Computed values

crystal, space group, case, method, substitution energy [eV]
pyrite-type SnO2, Pa-3, "H_O, 1-in-16 replacement", r²SCAN, 4.69
CoSn2, I4/mcm, "Zn_Co, 1-in-8 replacement", r²SCAN, 0.42